Within r²SCAN+rVV10, H2O adsorbed on a full inhibitor layer of trimethoxy(propyl)silane (bound by Si(nPr)(OMe)3 → SiC5H13O2* + CH3O*; 1.3 per nm²) on clean (001) surface of C54-type TiSi2 (1.57 nm² cell) (remark: the slab has a lower form) is found to have a shortest distance from the molecule's O to the surface's Ti of 2.23 Å. Within r²SCAN+rVV10, bis(acetylacetonato)dioxomolybdenum adsorbed on TiN(100) (clean surface) (1.78 nm² cell) (remark: crowded by its periodic images; the adsorbed molecule has a nearly broken bond) is found to have a shortest distance from the molecule's O to the surface's Ti of 1.82 Å, a shortest distance from the molecule's Mo to the surface's N of 2.14 Å, an elongation of the molecule's most stretched Mo-O bond on adsorption of 144 % and a net Bader charge of the adsorbed molecule of -1.85 e.